Calculated properties

amorphous InGaZnO4 of low density (5.24 g/cm³), Ga atom (bonded to 4 O; 3.69 Å from the defect) at an O vacancy (charge 0; the missing O was bonded to 2 Ga and 1 Zn; nearest metals Ga at 1.5 Å, Ga at 1.6 Å, Zn at 1.9 Å, Zn at 3.1 Å and Ga at 3.7 Å)
functional: HSE06 on r2SCAN geometries
remark: such values missed their lab check; a learned potential made the glass
nuclear quadrupole coupling constant C_Q of ⁷¹Ga: -13.0 MHz